| Compound | Symmetry | Case | Functional | Remark | Result |
|---|---|---|---|---|---|
| ScTiO | P4/nmm, #129 | V(O)× defect, 24-atom cell | HSE06 | - | electronic density of states near the Fermi level (within about 0.4 eV) 0.546 states/eV per atom |
| Ag6GaSn | P4/mmm, #123 | - | r²SCAN+rVV10 | doubtful | electronic density of states near the Fermi level (within about 0.4 eV) 0.277 states/eV per atom |
| PtPd2Ag3 | P-3m1, #164 | Ag(Pt)× defect, 36-atom cell | LAK | - | electronic density of states near the Fermi level (within about 0.4 eV) 0.515 states/eV per atom |
| Ba3Ga2Al3 | P6_3/mmc, #194 | In(Ga) defect, 1 in 8 | HSE06 | - | electronic density of states near the Fermi level (within about 0.4 eV) 0.341 states/eV per atom |
| WVS3Se | P3m1, #156 | Se(i)× defect, 36-atom cell | r²SCAN+D3(BJ) | - | electronic density of states near the Fermi level (within about 0.4 eV) 0.225 states/eV per atom; spin polarization P close to the Fermi level -37.34 %; total magnetization of the cell 5.476 μ_B; maximum atom-resolved spin moment 0.882 μ_B |
| Ti3Ir2CuGaAl2 | Amm2 | - | HSE06 | - | electronic density of states near the Fermi level (within about 0.4 eV) 0.347 states/eV per atom |
| Mg6La2Si3 | P31m, #157 | V(La)× defect, 66-atom cell | PBEsol | - | electronic density of states near the Fermi level (within about 0.4 eV) 0.316 states/eV per atom |
| Ta2Ti3Ru7 | P3m1, #156 | - | PBEsol | - | electronic density of states near the Fermi level (within about 0.4 eV) 1.094 states/eV per atom |
| HfTa4Ti3Si4 | Amm2 | - | PBEsol | - | electronic density of states near the Fermi level (within about 0.4 eV) 0.591 states/eV per atom; Voigt–Reuss–Hill shear modulus 126.8 GPa; E_VRH 310.0 GPa; max. Γ phonon freq. (computed cell) 434.4 1/cm; mixing energy relative to TaTiSi and HfTaSi in the P4/mbm structure 4.941 meV/atom; Hill-averaged Poisson ratio 0.223 |
| Au2Cu | I4/mmm | Ni substituting for Au, 1 in 18 | PBEsol | doubtful: the cells may differ in a second way, such as a distortion that only some of them made, so their differences needn't come from the stated change | electronic density of states near the Fermi level (within about 0.4 eV) 0.303 states/eV per atom |
| CoIn6 | P4/mmm, #123 | V(Co)× defect, 28-atom cell | r2SCAN | - | electronic density of states near the Fermi level (within about 0.4 eV) 0.544 states/eV per atom |
| SrZn3Ga | I4mm, #107 | Zn(i)× defect, 25-atom cell | HSE06 | - | electronic density of states near the Fermi level (within about 0.4 eV) 0.324 states/eV per atom |